| formula | space group | case | method | V/N [Å^3/atom] |
|---|---|---|---|---|
| Cd3Mg2Te5 | R3m | (10-10) plane strained biaxially by -2% | PET-OMat-S+D3(BJ) (machine-learned potential) | 33.4 |